First-principles data

crystal, space group, theory, ρ [g cm⁻³], energy relative to competing phases [meV per atom], cohesive energy Ec [eV atom⁻¹]
SrHf(BO3)2, "P21/m, #11", DFT-r2SCAN, 5.64, 51, 6.91